RbSi2BO6 (space group P212121) by r2SCAN → nearest neighbours (B–O) 1.47 Å, nearest neighbours (Si–O) 1.59 Å, nearest neighbours (Rb–O) 2.80 Å
Zn2Pt8Sb (space group C2/m) by r2SCAN → nearest neighbours (Pt–Zn) 2.56 Å, nearest neighbours (Pt–Sb) 2.66 Å, nearest neighbours (Pt–Pt) 2.72 Å
PuH2Cl (space group R-3m) by r²SCAN+rVV10 → nearest neighbours (Pu–H) 2.21 Å, nearest neighbours (H–Cl) 2.82 Å
NaRuP2O8 (space group R-3) by r2SCAN → nearest neighbours (P–O) 1.48 Å, nearest neighbours (Ru–O) 1.93 Å, nearest neighbours (Na–O) 2.83 Å
TaZrO4 (space group P21/c) by r2SCAN → nearest neighbours (Ta–O) 2.01 Å, nearest neighbours (Zr–O) 2.09 Å
Ag2Mg9Ba (space group I41/amd) by r2SCAN → nearest neighbours (Mg–Ag) 2.90 Å, nearest neighbours (Ba–Mg) 3.80 Å
Ni8AlGe2 (space group Immm) by r2SCAN → nearest neighbours (Ni–Ge) 2.36 Å, nearest neighbours (Ni–Al) 2.47 Å, nearest neighbours (Ni–Ni) 2.47 Å
Al3GaSr (space group I4mm) by r2SCAN → nearest neighbours (Ga–Al) 2.57 Å, nearest neighbours (Sr–Ga) 3.36 Å
Li2MnSn3O8 (space group R-3m) by r²SCAN+U → nearest neighbours (Li–O) 2.05 Å, nearest neighbours (Sn–O) 2.07 Å, nearest neighbours (Mn–O) 2.20 Å
Pu2AcCs2O7 (space group P1) by r2SCAN → nearest neighbours (Pu–O) 1.96 Å, nearest neighbours (Ac–O) 2.62 Å, nearest neighbours (Cs–O) 3.05 Å
Ga2CoTi8 (space group Immm) by r2SCAN → nearest neighbours (Ti–Co) 2.35 Å, nearest neighbours (Ti–Ga) 2.76 Å, nearest neighbours (Ti–Ti) 2.81 Å
Y6P5Se (space group C2/m) by r2SCAN → nearest neighbours (Y–P) 2.78 Å, nearest neighbours (Y–Se) 2.92 Å
Rb2AcUS4 (space group P2/m) by r²SCAN+rVV10 → nearest neighbours (U–S) 2.86 Å, nearest neighbours (Ac–S) 2.98 Å, nearest neighbours (Rb–S) 3.32 Å
BiInPt2 (space group P-6m2) by r2SCAN → nearest neighbours (Pt–Pt) 2.70 Å, nearest neighbours (Pt–In) 2.80 Å, nearest neighbours (Pt–Bi) 2.83 Å
Sc2MnRb2Se6 (space group C2/m) by r²SCAN+rVV10 → nearest neighbours (Mn–Se) 2.53 Å, nearest neighbours (Sc–Se) 2.70 Å, nearest neighbours (Rb–Se) 3.36 Å
dicalcium manganate (Ca2MnO4) (space group Cmce) by r²SCAN+U → nearest neighbours (Mn–O) 1.86 Å, nearest neighbours (Ca–O) 2.30 Å